First-principles data

DFT (PBEsol) gives LiRuBi2O6 (space group No. 146) (remark: not the ground state) a mean atomic volume of 12.3 Å3/atom.
HSE06 hybrid DFT predicts that Cr3W3Ge2 (space group No. 155) has a mean atomic volume of 13.4 Å3/atom.
DFT (PBEsol) gives Co2NiGa (space group No. 123) a mean atomic volume of 11.0 Å3/atom.
r2SCAN meta-GGA predicts that FeRh2In (space group Fm-3m) has a mean atomic volume of 15.0 Å3/atom.